{"compound": "single Al atom adsorbed on the bcc W(100) surface in each periodic cell", "system": "periodic surface cell of 161 Å²", "method": "LAK + Boltzmann transport", "remark": "the same calculation in r2SCAN missed its lab check; the bare face reconstructs in this cell", "diffusivity of surface scattering, 1 - p (0 if perfectly specular)": 0.618, "thickness-normalized surface resistivity contribution, Δρ·t per surface, thick film [μΩ cm nm]": 14.17, "σd (diffuse scattering, per defect) [Å²]": 41.2, "rise in ρd above the clean-surface value, normalised to one defect per nm² [μΩ cm nm]": 9.45}
{"compound": "flat, uncovered fcc-Cu(111) surface without adsorbates", "system": "periodic surface cell of 89 Å²", "method": "PBEsol + Boltzmann transport", "remark": "the same calculation in r2SCAN missed its lab check", "diffusivity of surface scattering, 1 - p (0 if perfectly specular)": 0.201, "thickness-normalized surface resistivity contribution, Δρ·t per surface, thick film [μΩ cm nm]": 2.32, "non-specularity 1 − p of electron scattering, unrelaxed geometry (0 if specular)": 0.201, "slope of film resistivity versus inverse thickness per surface, thick-film limit, if surface scattering were fully diffuse [μΩ cm nm]": 11.55}
{"compound": "Si-terminated MnP-type NiSi(101) with a flat, clean surface", "system": "cut with its top layer 0.63 Å above the next (Si) layer, termination variant 1, primitive surface cell", "method": "PBEsol + Boltzmann transport", "remark": "the same calculation in r2SCAN missed its lab check on pure metals", "diffusivity of surface scattering, 1 - p (0 if perfectly specular)": 0.436, "Δρ·d per surface, thick-film limit, averaged over current directions [μΩ cm nm]": 11.62, "dρ/d(1/t) per surface in the thick-film limit, J ∥ [010] [μΩ cm nm]": 9.25, "dρ/d(1/t) per surface in the thick-film limit, J ∥ [10-1] [μΩ cm nm]": 14.00, "non-specularity 1 − p of electron scattering, unrelaxed geometry (0 if specular)": 0.430, "slope of film resistivity versus inverse thickness per surface, thick-film limit, if surface scattering were fully diffuse [μΩ cm nm]": 26.63}
{"compound": "Pmmn Cu3Al(100) with one adsorbed O atom per cell", "system": "92 Å² surface cell, with the a axis shorter than b", "method": "PBEsol + Boltzmann transport", "remark": "the same calculation in r2SCAN missed its lab check on pure metals", "diffusivity of surface scattering, 1 - p (0 if perfectly specular)": 0.436, "Δρ·d per surface, thick-film limit, averaged over current directions [μΩ cm nm]": 7.03, "dρ/d(1/t) per surface in the thick-film limit, J ∥ [001] [μΩ cm nm]": 6.22, "dρ/d(1/t) per surface in the thick-film limit, J ∥ [010] [μΩ cm nm]": 7.85, "σd (diffuse scattering, per defect) [Å²]": 30.9, "rise in ρd above the clean-surface value, normalised to one defect per nm² [μΩ cm nm]": 4.99}
{"compound": "Al-terminated θ-CuAl2(110) with 8.0 C atoms per nm², deposited at random and annealed", "system": "mean of 2 samples, cut with its top layer 1.35 Å above the next (Al) layer, termination variant 1, 163 Å² surface cell", "method": "LAK + Boltzmann transport", "remark": "the same calculation in r2SCAN missed its lab check on pure metals", "diffusivity of surface scattering, 1 - p (0 if perfectly specular)": 0.886, "Δρ·d per surface, thick-film limit, averaged over current directions [μΩ cm nm]": 11.90, "dρ/d(1/t) per surface in the thick-film limit, J ∥ [001] [μΩ cm nm]": 10.83, "dρ/d(1/t) per surface in the thick-film limit, J ∥ [1-10] [μΩ cm nm]": 12.97}
{"compound": "Al-terminated L12 Al3Sc(100) under a thin melt-quenched Al2O3 layer", "system": "49 atoms/nm² layer, averaged over 2 samples, 134 Å² surface cell", "method": "PBEsol + Boltzmann transport", "remark": "the same calculation in r2SCAN missed its lab check on pure metals; a learned potential made the layer", "diffusivity of surface scattering, 1 - p (0 if perfectly specular)": 0.799, "thickness-normalized surface resistivity contribution, Δρ·t per surface, thick film [μΩ cm nm]": 21.26}
{"compound": "fcc Rh(100) slab with one H adsorbate atom per surface supercell", "system": "periodic surface cell of 116 Å²", "method": "LAK + Boltzmann transport", "remark": "the same calculation in r2SCAN missed its lab check", "diffusivity of surface scattering, 1 - p (0 if perfectly specular)": 0.478, "thickness-normalized surface resistivity contribution, Δρ·t per surface, thick film [μΩ cm nm]": 3.15, "σd (diffuse scattering, per defect) [Å²]": 4.4, "rise in ρd above the clean-surface value, normalised to one defect per nm² [μΩ cm nm]": 0.29}
{"compound": "one sulfur atom per cell adsorbed on Si-terminated fluorite CoSi2(111)", "system": "(Co) subsurface layer 0.77 Å below the top layer as cut, in-plane cell area 147 Å²", "method": "r²SCAN + Boltzmann transport", "remark": "this method missed its lab check on pure metals", "diffusivity of surface scattering, 1 - p (0 if perfectly specular)": 0.571, "thickness-normalized surface resistivity contribution, Δρ·t per surface, thick film [μΩ cm nm]": 10.78, "σd (diffuse scattering, per defect) [Å²]": 37.8, "rise in ρd above the clean-surface value, normalised to one defect per nm² [μΩ cm nm]": 7.14}